Calculated properties

Calculations on the gas-phase EI fragmentation IrO4 + e⁻ → [IrO3]⁺ + O + 2e⁻ with CCSD(T)//ωB97X-D3(BJ) (remark: not checked against measurements; some of this molecule's thresholds have a large triples correction) yield a thermochemical threshold energy at 0 K of 12.76 eV. With collision theory for hard spheres 5 Å across, we obtain for the gas-phase protolysis Cu(iPr-amd) + HCOOH → Cu(HCOO) + HiPr-amd (HiPr-amd: N,N'-diisopropylacetamidine, iPr-amd: N,N'-diisopropylacetamidinate) (remark: not checked against measurements; no saddle was found, and the real rate may be far lower; the pair may be trapped as a complex) a log10 of an upper bound on the rate constant in cm³ molecule⁻¹ s⁻¹ (100 °C, high-pressure limit) of -9.4, a log10 of an upper bound on the rate constant in cm³ molecule⁻¹ s⁻¹ (200 °C, high-pressure limit) of -9.4, a log10 of an upper bound on the rate constant in cm³ molecule⁻¹ s⁻¹ (300 °C, high-pressure limit) of -9.4 and a log10 of an upper bound on the rate constant in cm³ molecule⁻¹ s⁻¹ (400 °C, high-pressure limit) of -9.3. With CCSD(T)//ωB97X-D3(BJ), we obtain for the RuF + H⁺ + 2e⁻ channel in the electron ionization of gas-phase RuHF (remark: not checked against measurements; a ground state's spin is unsure) a thermochemical threshold energy at 0 K of 16.46 eV. With r2SCAN+rVV10, we obtain for the ligand transfer Cl* + Hacac → acac* + HCl, which hands acac to a top Cu atom (originally bonded to 3 Cl) on CuCl(110) (1.60 nm² cell) (remark: the whole slab distorted, so it may not be the real surface) a Bader charge of the reacting Cl atom at the transition state of -0.34 e, a Bader charge of the reacting H atom at the transition state of 0.31 e and a Bader charge of the reacting O atom at the transition state of -1.22 e. With rev-vdW-DF2//r2SCAN+rVV10, we obtain for the reaction WF6 → WF5* + F* (opening one of the surface's Si-N bonds) on amorphous Si3N4 with 4.3 NH2 and 4.3 NH per nm² (1.16 nm² cell) (remark: r2SCAN+rVV10 missed its lab check on barriers; a higher saddle may lie on the way; an unconfirmed saddle; its edge-sharing tetrahedra may be unusually reactive; one patch of a glass that a learned potential made; the slab has a lower form) a transition-state energy (relative to the separated reactants) of -0.32 eV. Calculations on a substrate-free MoS2 monolayer with sulfur vacancies on 1/16 of its top-face S sites and adsorbed NH2 (coverage 0.72 per nm², intact) with r2SCAN+rVV10 (remark: not checked against measurements) yield an adsorption energy (negative if bound) of -3.20 eV. Calculations on the reaction SiH2Cl* + H* → SiH2* + HCl(g) (elimination from an adsorbed fragment; the group's Cl leaves with the other site's H, and its Si atom bonds to that site) at two neighbouring atoms of a step's edge (Si-SiH2Cl and Si-H) on otherwise H-covered 4H-SiC(000-1) with bilayer steps (2.62 nm² cell) with rev-vdW-DF2//r2SCAN+rVV10 (remark: not checked against measurements) yield an activation barrier of 2.42 eV and a reverse barrier (from the adsorbed products) of 0.42 eV. Calculations on Ni3Si in Pm-3m with r²SCAN yield a lattice constant a of 3.464 Å. Measurements on it find a = 3.5 Å (L1_2). Calculations on the sublimation Zn2(C10H24N3O)2(Et)2(s) → Zn2(C10H24N3O)2(Et)2(g) (C10H24N3O has SMILES CN(C)CC([O-])(CN(C)C)CN(C)C) (molecular crystal, space group P-1, 1 formula unit per primitive cell) with PBE0-D4//rev-vdW-DF2 (remark: the same calculation in rev-vdW-DF2 missed its lab check on differences between like compounds) yield a static sublimation energy (no vibrations) of 140.4 kJ/mol, a sublimation enthalpy at 298 K of 137.4 kJ/mol and a D4 dispersion part of the static sublimation energy of 161.9 kJ/mol. Calculations on a Zn atom (with a share of the trapped electrons; neighbours O at 1.97, 2.01 and 2.03 Å; nearest metal In at 2.56 Å; 4.76 Å from the defect) at interstitial H (charge -1; as a hydroxyl; nearest metals In at 2.2 Å, Zn at 2.4 Å, Zn at 2.5 Å, In at 2.5 Å and In at 2.9 Å) in amorphous multicomponent oxide with In, Ga and Zn cations in a mole ratio of 5:1:6 with LAK ΔSCF on r2SCAN geometries (remark: not checked against measurements; a learned potential made the glass; metals trap two of the electrons, and in HSE06 such forms are almost never as stable as charge +1; includes a lasting rearrangement of the glass; without the cell's charged background, about 0.2 eV higher per unit of positive charge) yield a core-level Zn 2p binding-energy shift (relative to its element's mean in the defect-free film) of 0.04 eV. Calculations on an O atom (bonded to 2 In and 2 Ga; 2.67 Å from the defect) at an O vacancy holding two H (charge +2; as one H on metal and a hydroxyl; the missing O was bonded to 2 In and 2 Ga; nearest metals Ga at 1.8 Å, In at 2.0 Å, Ga at 2.4 Å, In at 2.6 Å and In at 3.7 Å) in amorphous InGaZnO4 cooled from the melt at 270 K/ps with LAK on r2SCAN geometries (remark: such values missed their lab check; a learned potential made the glass) yield a quadrupole coupling C_Q of ¹⁷O of 4.18 MHz. Calculations on germanium at the lanthanum position (GeLa) in hexagonal lanthanum oxide in No. 164 with r2SCAN with HSE06 band edges (remark: this method missed its lab check on levels) yield a zero phonon line (hole capture at charge -1) of 2.78 eV, a relaxation energy (hole capture at charge -1) of 1.14 eV, a mean phonon energy (hole capture at charge -1) of 49 meV, a classical barrier to nonradiative capture (hole capture at charge -1) of 0.60 eV and an emission width at 300 K (hole capture at charge -1) of 0.65 eV. Calculations on the manganese interstitial (Mn(i)) in ferroelectric orthorhombic zirconia with r²SCAN yield a Bader charge of the Mn atom (defect charge +4) of 1.90 e, a Bader charge of the Mn atom (defect charge +1) of 1.02 e, a Bader charge of the Mn atom (defect charge -1) of 0.54 e, a Bader charge of the Mn atom (defect charge -2) of 0.39 e and a Bader charge of the Mn atom (defect charge -3) of 0.09 e. Calculations on the gas-phase dissociative electron attachment e⁻ + Si(OMe)3(StBu) → Si(OMe)2(StBu)⁻ + OCH3 with r2SCAN-D4//ωB97X-D3(BJ) (remark: not checked against measurements) yield a thermochemical threshold energy at 0 K of 3.26 eV. Calculations on the gas-phase ion-pair formation e⁻ + InEt2 → InEt⁺ + C2H5⁻ + e⁻ with PBE0-D3(BJ)//ωB97X-D3(BJ) (remark: not checked against measurements) yield a thermochemical threshold energy at 0 K of 8.14 eV. With r2SCAN+rVV10, we obtain for bis(1-dimethylamino-2-propoxo)copper adsorbed on hydroxylated α-Al2O3(0001), with 15.3 bridging OH per nm² (coverage 0.73 per nm², intact) a deformation energy of the surface of 0.36 eV, a deformation energy of the adsorbate of 0.57 eV, an interaction energy of the deformed adsorbate and surface of -2.41 eV and a nonlocal dispersion term of the adsorption energy of -0.88 eV. Calculations on the surface reaction N2H4(ads) + Cl(ads) → NH2NH(ads) + HCl(ads) on Mo(110) bearing 5.3 preadsorbed Cl per nm² (1.12 nm² cell) with harmonic transition-state theory on RPBE//rev-vdW-DF2 (remark: the layer rearranges into a higher form than its reference, and a lower one may exist) yield a log10 of the forward rate constant in s⁻¹ (200 °C, per site at unit coverages) of 5.1, a log10 of the forward rate constant in s⁻¹ (300 °C, per site at unit coverages) of 6.7 and a log10 of the forward rate constant in s⁻¹ (400 °C, per site at unit coverages) of 7.7. Calculations on interstitial H at the coincidence interface of NiAl(110) with Si-terminated 3C-SiC(111) (one solute atom per 1.16 nm², matched at 10:14 surface cells, rotated by 10.9°, SiC strained by 1.4% and -0.6%) with r²SCAN (remark: not checked against measurements; an idealized interface, with no sites tried inside the SiC; includes a transfer of charge that parted faces wouldn't have) yield a free-surface segregation energy from an interstitial site in bulk NiAl (negative if bound) (solute on the SiC fracture surface) of -2.29 eV. Calculations on the gold interstitial (Au(i)) in quartz (silica) in No. 154 (in its lowest form at each charge) with HSE (remark: not checked against measurements) yield a change in formation energy at a hydrostatic volume change of -1.5% (charge +1, Fermi level at the valence band top) of 71 meV, a change in formation energy at a hydrostatic volume change of +1.5% (charge +1, Fermi level at the valence band top) of -66 meV, a change in formation energy at -2% biaxial strain in the (001) plane (charge +1, Fermi level at the valence band top) of 201 meV, a change in formation energy at +2% biaxial strain in the (001) plane (charge +1, Fermi level at the valence band top) of -168 meV, a change in formation energy at -1% strain under uniaxial stress along [100] in the most favourable orientation (charge +1, Fermi level at the valence band top) of 27 meV and a change in formation energy at +1% strain under uniaxial stress along [100] in the most favourable orientation (charge +1, Fermi level at the valence band top) of -40 meV. With TASK, we obtain for H_i near the interface of nitrided SiO2 with polar-face 4H-SiC (2.1 Å into the 4H-SiC from interface 2, the C face, (000-1), of 4H-SiC against nitrided SiO2, bonded to 1 C at charge +1, bonded to 1 C at charge -1) (remark: one site in one model; the same calculation in HSE06 missed its lab check) a transition level above valence band of 4H-SiC (+1/0) of 0.91 eV and a transition level above valence band of 4H-SiC (0/-1) of 1.21 eV. Calculations on the gas-phase protolysis Ru(C2H5)Cp(CO)2 + HI → RuCpI(CO)2 + C2H6 with ωB97M-V//ωB97X-D3(BJ) (remark: this method missed its lab check on transition metals' reaction enthalpies) yield a reaction enthalpy at 298 K of -145.7 kJ/mol, a Gibbs energy of reaction at 100 °C and 1 bar of -147.6 kJ/mol, a Gibbs energy of reaction at 200 °C and 1 bar of -147.7 kJ/mol, a Gibbs energy of reaction at 300 °C and 1 bar of -147.6 kJ/mol and a Gibbs energy of reaction at 400 °C and 1 bar of -147.3 kJ/mol. With PBE0-D3(BJ)//ωB97X-D3(BJ), we obtain for the gas-phase EI fragmentation WBr3 + e⁻ → [WBr2]⁺ + Br + 2e⁻ (remark: not checked against measurements) a thermochemical threshold energy at 0 K of 11.67 eV. Calculations on a surface O atom (bonded to 3 Hf, and to Hf of the adsorbate; 1.4 Å below the adsorbate-free surface's top heavy atom) beside the adsorbed product of the step O-H* + HfBr4 → O-HfBr3* + HBr on monoclinic HfO2(-111) hydroxylated to 2.3 bridged and 2.3 terminal OH groups/nm² (coverage 0.76 per nm²) with r2SCAN ΔSCF on r2SCAN+rVV10 geometries (remark: its lab check passed, but had no case like this; the product may have lower forms) yield a core-level O 1s binding energy (from the vacuum level of the adsorbate-free surface, calibrated to one measured line) of 535.15 eV, a core-level O 1s binding-energy shift (relative to the substrate's own line) of -0.06 eV, an initial-state part of the O 1s shift (relative to the substrate's own line) of -0.05 eV and a final-state (screening) part of the O 1s shift (relative to the substrate's own line) of -0.01 eV. With B2GP-PLYP-D3(BJ)//ωB97X-D3(BJ), we obtain for the gas-phase dissociative ionization e⁻ + TiCp2Cl2 → TiCp2Cl + Cl⁺ + 2 e⁻ (remark: not checked against measurements) a thermochemical threshold energy at 0 K of 16.42 eV. With r2SCAN+rVV10, we obtain for ZrO2 in the tetragonal P42/nmc structure with Bi replacing 18.8% of the cations, charge-balanced by vacancies on 4.69% of the O sites (stress-free, one quasi-random Zr26Bi6O61 cell) (remark: the cell is held, and may deform if free) an effective polar phonon frequency of 222 cm-1. With r2SCAN ΔSCF on r2SCAN+rVV10 geometries, we obtain for an N atom (in C2H6N; bonded to 2 C, and to 2 Pt of the surface) of the adsorbed product of the step SiMe3(NMe2) → SiMe3* + NMe2* on bare Pt(111) (coverage 0.94 per nm²) (remark: not checked against measurements; the program warned about the relaxation's electronic state; the product may have lower forms) a core-level N 1s binding-energy shift (relative to N bonded to 2 C and Si in gaseous SiMe3(NMe2), after adding the adsorbate-free surface's work function) of 0.55 eV, an initial-state part of the N 1s shift (relative to N bonded to 2 C and Si in gaseous SiMe3(NMe2), after adding the adsorbate-free surface's work function) of 4.34 eV and a final-state (screening) part of the N 1s shift (relative to N bonded to 2 C and Si in gaseous SiMe3(NMe2), after adding the adsorbate-free surface's work function) of -3.79 eV. With HSE06 on r2SCAN geometries, we obtain for a Zn atom (bonded to 5 O at 1.96 to 2.34 Å) in amorphous indium-zinc oxide (1:3 In:Zn) (defect-free, quenched sample 4) (remark: such values missed their lab check; a learned potential made the glass) a quadrupole coupling C_Q of ⁶⁷Zn of -14.6 MHz. Calculations on Mg2Ga in P-62c (r2SCAN structure) with r²SCAN yield a product ρλ of resistivity and mean free path (constant mean free path, along a) of 25.3 ×10⁻¹⁶ Ω m², a product ρλ of resistivity and mean free path (constant mean free path, along c) of 14.8 ×10⁻¹⁶ Ω m² and a product ρλ of resistivity and mean free path (constant mean free path, from the conductivity's mean over directions) of 20.5 ×10⁻¹⁶ Ω m². With r2SCAN ΔSCF on r2SCAN+rVV10 geometries, we obtain for a Si atom (in H9NSi3; bonded to 2 H and N, and to O of the surface) of reacted trisilylamine (rearranged) on bare (100) face of MgO (coverage 0.71 per nm²) (remark: its lab check passed, but had no case like this; other products may be lower) a core-level Si 2p3/2 binding energy (from the vacuum level of the adsorbate-free surface, calibrated to one measured line) of 105.69 eV. With PBEsol on HSE06 geometries, we obtain for Al on Si's site next to interstitial Ni in diamond cubic Si in Fd-3m (charge 0, spin 1/2, about Cs symmetry, nucleus: Si with 4 Si at 2.34 to 2.36 Å, 4.51 Å from the atom with the most spin, mean of 2 alike) (remark: the isotropic part lacks core polarization) an isotropic ²⁹Si hyperfine coupling a of -10.7 MHz and an axial ²⁹Si hyperfine coupling b (A∥ = a + 2b) of -2.93 MHz. With ωB97M-V//ωB97X-D3(BJ), we obtain for the reaction of Rh(CH2CHCH2)(CO)2 with SiH4 to form Rh(SiH3)(CO)2 and CH3CHCH2 in the gas phase a Eckart tunneling factor at the highest transition state (100 °C) of 1, a Eckart tunneling factor at the highest transition state (200 °C) of 1, a Eckart tunneling factor at the highest transition state (300 °C) of 1 and a Eckart tunneling factor at the highest transition state (400 °C) of 1. With r²SCAN, we obtain for oxygen vacancy (V_O) in amorphous indium gallium zinc oxide with In:Ga:Zn = 1:3:6 (154-atom sample no. 6) (remark: a learned potential made the glass; not checked against measurements) a mean energy over all O sites, relative to the most stable form found (charge +2, each only locally relaxed) of 1.91 eV and a standard deviation of the energy over all O sites (charge +2, each only locally relaxed) of 0.78 eV.